Calculated properties

dissociative ionization of gaseous Ni(CO)3(PH3) to Ni(CO)3⁺ + PH3 + 2e⁻ by electron impact
functional: CCSD(T)//ωB97X-D3(BJ)
remark: not checked against measurements; a large triples correction
thermodynamic threshold (T = 0 K): 9.32 eV

gas-phase dissociative electron attachment e⁻ + ZrF3(NMe2) → ZrF3 + NMe2⁻
functional: CCSD(T)//ωB97X-D3(BJ)
remark: not checked against measurements
thermodynamic threshold (T = 0 K): 3.45 eV

gas-phase dissociative electron attachment e⁻ + AsMe2(NHtBu) → AsMe2⁻ + NHtBu
functional: r2SCAN-D4//ωB97X-D3(BJ)
remark: not checked against measurements
thermodynamic threshold (T = 0 K): 1.90 eV

gas-phase dissociative electron attachment e⁻ + SbMe2Ph → SbMe2 + Ph⁻
functional: r2SCAN-D4//ωB97X-D3(BJ)
remark: not checked against measurements
thermodynamic threshold (T = 0 K): 1.85 eV

gas-phase dissociative ionization e⁻ + MgCp(CF3) → MgCp⁺ + CF3 + 2 e⁻
functional: B2GP-PLYP-D3(BJ)//ωB97X-D3(BJ)
remark: not checked against measurements
thermodynamic threshold (T = 0 K): 9.50 eV

dissociative ionization of gas-phase SeCl(NiPr2) by electron impact to give Se(NiPr2)⁺ + Cl + 2e⁻
functional: B2GP-PLYP-D3(BJ)//ωB97X-D3(BJ)
remark: not checked against measurements
thermodynamic threshold (T = 0 K): 9.64 eV

the gas-phase dissociative ionization e⁻ + La(NH2)(OEt)2 → La(NH2)(OEt)⁺ + OEt + 2 e⁻
functional: r2SCAN-D4//ωB97X-D3(BJ)
remark: not checked against measurements; a structure keeps a stray imaginary mode
thermodynamic threshold (T = 0 K): 9.15 eV

gas-phase dissociative electron attachment e⁻ + GeMe3(OMe) → GeMe2(OMe) + CH3⁻
functional: CCSD(T)//ωB97X-D3(BJ)
remark: not checked against measurements
thermodynamic threshold (T = 0 K): 3.41 eV

the gas-phase dissociative electron attachment e⁻ + PMe2Ph → PMePh + CH3⁻
functional: CCSD(T)//ωB97X-D3(BJ)
remark: not checked against measurements
thermodynamic threshold (T = 0 K): 2.90 eV

gas-phase dissociative ionization e⁻ + S(OiPr)2 → S(OiPr) + OiPr⁺ (rearranged) + 2 e⁻
functional: ωB97M-V//ωB97X-D3(BJ)
remark: not checked against measurements
thermodynamic threshold (T = 0 K): 8.34 eV

gas-phase dissociative ionization e⁻ + Hdmae → NMe2⁺ (rearranged) + CH2CH2OH + 2 e⁻, parent molecule: 2-dimethylaminoethanol
functional: B2GP-PLYP-D3(BJ)//ωB97X-D3(BJ)
remark: this method's mean absolute error is over its lab check's limit
thermodynamic threshold (T = 0 K): 9.05 eV

gas-phase dissociative electron attachment e⁻ + ScPhCl2 → ScCl2 + Ph⁻
functional: B2GP-PLYP-D3(BJ)//ωB97X-D3(BJ)
remark: not checked against measurements
thermodynamic threshold (T = 0 K): 2.63 eV